Computed values

optB86b-vdW gives Pt3TeSe3S2 [Cm, No. 8] ((010) plane strained biaxially by -4.5%) a density of states within about 0.2 eV of the Fermi level of 0.247 states/eV per atom.
DFT (r2SCAN) gives Ta4IrZn3 [Pmmm, No. 47] a density of states within about 0.2 eV of the Fermi level of 0.448 states/eV per atom.
DFT (r2SCAN) predicts that URhIn [P-62m, No. 189] (+1.5% biaxial strain parallel to (0001), zero out-of-plane strain) has a density of states within about 0.2 eV of the Fermi level of 1.211 states/eV per atom, a spin polarisation near the Fermi level of 37.84 % and a largest spin moment on one atom of 2.258 μB.
GFN1-xTB (tight binding) predicts that NbS2 [R3m] (remark: doubtful: it relaxed to a cell whose proportions differ from the given one's by over 8%) has a density of states within about 0.2 eV of the Fermi level of 1.178 states/eV per atom.